amorphous InGaZnO4 of low density (4.75 g/cm³), O atom (neighbours Ga at 1.84 Å (which has 4 O), Ga at 1.90 Å (4 O), In at 2.11 Å (4 O); 2.3 Å from the defect) at an O vacancy (charge +2; the missing O was bonded to 1 In and 2 Ga; nearest metals In at 2.5 Å, Ga at 2.6 Å, Ga at 2.8 Å, Zn at 3.3 Å and Zn at 3.3 Å); HSE06 on r²SCAN geometries (remark: such values missed their lab check; a learned potential made the glass); quadrupole coupling C_Q of ¹⁷O 6.46 MHz; field-gradient asymmetry η 0.20